LaRu<sub>2</sub>NiGa<sub>4</sub> (10-10) in R-3m, no. 166, slab thickness = 3.6 Å / HSE06 (remark: doubtful: it includes the strain energy of another functional's geometry) / surface energy per unit area 1.45 J/m2
Pd<sub>5</sub>Au<sub>4</sub>Ag<sub>2</sub> (010) in P-1, no. 2, slab thickness = 14.5 Å / r²SCAN / surface energy per unit area 1.43 J/m2
La<sub>2</sub>Sb (100) in P4/nmm, no. 129, slab thickness = 9.2 Å / PBEsol / surface energy per unit area 0.91 J/m2
Cd4ZnSe2Te3 in R3m, (11-20) surface, 6.6 Å film / PBEsol / surface energy per unit area 0.30 J/m2
BeZnS<sub>2</sub> (010) in Cm, no. 8, slab thickness = 7.2 Å / BEEF-vdW (remark: doubtful: it includes the strain energy of another functional's geometry) / surface energy per unit area 0.52 J/m2
Pd<sub>6</sub>SiSb<sub>2</sub> (10-10) in P-62m, no. 189, slab thickness = 6.0 Å / r2SCAN+SOC (remark: doubtful: it includes the strain energy of another functional's geometry) / surface energy per unit area 0.92 J/m2
BaCuSn (100) in P4/nmm, no. 129, slab thickness = 9.4 Å / PET-OMAD-S (machine-learned potential) / surface energy per unit area 0.57 J/m2
HfNb<sub>2</sub>MoC<sub>4</sub> (010) in C2/m, no. 12, slab thickness = 6.3 Å / PBEsol / surface energy per unit area 3.21 J/m2
Nb<sub>3</sub>Ru (010) in Cmcm, no. 63, slab thickness = 9.0 Å / PBEsol / surface energy per unit area 2.66 J/m2
YbBr<sub>2</sub> (010) in Pbcn, no. 60, slab thickness = 8.1 Å / HSE06 / surface energy per unit area 0.26 J/m2
Nb<sub>3</sub>In (110) in P4/mmm, no. 123, slab thickness = 9.6 Å / HSE06 (remark: doubtful: it includes the strain energy of another functional's geometry) / surface energy per unit area 2.00 J/m2
Sr<sub>2</sub>CN<sub>2</sub>F<sub>2</sub> (11-20) in P-3m1, no. 164, slab thickness = 10.0 Å / PBEsol / surface energy per unit area 0.57 J/m2